DFT results

When ThPa2O6 (space group P-3m1) is calculated with r²SCAN, the number of electrons in occupied 6d states per Th atom is 1.3, the DOS-weighted average of E − EF over occupied Th 6d states is -6.91 eV, the number of electrons in occupied 5f states per Th atom is 0.7, the DOS-weighted average of E − EF over occupied Th 5f states is -5.58 eV, the number of electrons in occupied 6d states per Pa atom is 1.4 and the DOS-weighted average of E − EF over occupied Pa 6d states is -7.05 eV. When Mn2NiGaC (manganese nickel gallium carbide) (space group P4/mmm) is calculated with r²SCAN, the number of electrons in occupied 4p states per Ga atom is 2.6, the DOS-weighted average of E − EF over occupied Ga 4p states is -3.46 eV, the number of electrons in occupied 2p states per C atom is 3.6 and the DOS-weighted average of E − EF over occupied C 2p states is -5.09 eV.